First-principles data

[r2SCAN meta-GGA] antimony-doped germanium (Fd-3m) with a substitutional dopant concentration of 3.4×10²⁰ cm⁻³ (0.781 at.%), periodic charge-neutral doping, pristine r2SCAN lattice constants, SOC not included, using the L-valley conduction band edge (remark: not checked against measurements): doped-to-undoped band velocity ratio at the Fermi surface, corrected for supercell band folding = 1, fraction of spectral weight remaining in the unfolded band at the Fermi surface (FS) = 99 %, site-projected band weight on Sb (Fermi surface) = 2.0 %, site-projected band weight at the Fermi surface (replaced atom, before doping) = 0.8 %